Task: estimate the r2SCAN meta-GGA result for hexagonal RbY3S4 (rubidium yttrium sulfide) (P63/mmc).
Answer: total magnetic moment per atom 0.00 μB per atom

Q: What does r2SCAN meta-GGA give for orthorhombic Bi2MgO5 (bismuth magnesium oxide) (Pbca)?
A: The total magnetic moment per atom is 0.00 μB per atom.

Task: estimate the r2SCAN meta-GGA result for β-Zr (Im-3m).
Answer: total magnetic moment per atom 0.00 μB per atom

Task: estimate the r2SCAN meta-GGA result for rhombohedral Ca4NiO6 (calcium nickel oxide) (R-3c).
Answer: total magnetic moment per atom 0.00 μB per atom

Q: What does r2SCAN meta-GGA give for rhombohedral La-Ni-Ga compound La2Ni3Ga (R-3m)?
A: The total magnetic moment per atom is 0.00 μB per atom.

Task: estimate the HSE06 hybrid DFT result for Na2Ti2O5 (C2/m).
Answer: total magnetic moment per atom 0.00 μB per atom

Q: What does r2SCAN+D4 give for NbO2I (Pnma)?
A: The total magnetic moment per atom is 0.00 μB per atom.

Task: estimate the r2SCAN meta-GGA result for triclinic Ag2CdSiSe3S (P1).
Answer: total magnetic moment per atom 0.00 μB per atom

Q: What does r2SCAN meta-GGA give for cubic Hf3ZrBN3 (Pm-3m)?
A: The total magnetic moment per atom is 0.00 μB per atom.

Q: What does r2SCAN+rVV10 give for orthorhombic MgSn2Sb2 (magnesium tin antimonide) (Cmc21)?
A: The total magnetic moment per atom is 0.00 μB per atom.

Q: What does r2SCAN+rVV10 give for tetragonal RbLiBeTe2 (rubidium lithium beryllium telluride) (I-4m2)?
A: The total magnetic moment per atom is 0.00 μB per atom.

Task: estimate the r2SCAN+rVV10 result for TlAlF4 (P4/mmm).
Answer: total magnetic moment per atom 0.00 μB per atom

Q: What does r2SCAN+rVV10 give for monazite-type BiPO4 (P21/c)?
A: The total magnetic moment per atom is 0.00 μB per atom.

Task: estimate the r2SCAN meta-GGA result for monoclinic Ba3Cd2Sb4 (barium cadmium antimonide) (C2/m).
Answer: total magnetic moment per atom 0.00 μB per atom

Task: estimate the r2SCAN+rVV10 result for CsAlS2 (C2/c).
Answer: total magnetic moment per atom 0.00 μB per atom

Q: What does r2SCAN+rVV10 give for rhombohedral Ge2Se3 (R-3m)?
A: The total magnetic moment per atom is 0.00 μB per atom.

Task: estimate the r2SCAN meta-GGA result for orthorhombic TiGeSi (Cmcm).
Answer: total magnetic moment per atom 0.00 μB per atom

Q: What does r2SCAN+rVV10 give for tetragonal ScIn3S6 (scandium indium sulfide) (I41/amd)?
A: The total magnetic moment per atom is 0.00 μB per atom.

Q: What does optB86b-vdW give for CrB-type ZrAl (Cmcm)?
A: The total magnetic moment per atom is 0.00 μB per atom.

Task: estimate the r2SCAN+rVV10 result for tetragonal ordered CdTe0.8Se0.2 (I-4).
Answer: total magnetic moment per atom 0.00 μB per atom

Task: estimate the r2SCAN meta-GGA result for monoclinic Ba-Sn-Bi compound BaSn2Bi (Cm).
Answer: total magnetic moment per atom 0.00 μB per atom

Task: estimate the r2SCAN meta-GGA result for Co7Pt (Fm-3m).
Answer: total magnetic moment per atom 1.73 μB per atom

Q: What does r2SCAN+rVV10 give for monoclinic Y10Ta4O25 (yttrium tantalum oxide) (Pm)?
A: The total magnetic moment per atom is 0.00 μB per atom.

Task: estimate the optB86b-vdW result for orthorhombic TlHClF (Ima2).
Answer: total magnetic moment per atom 0.00 μB per atom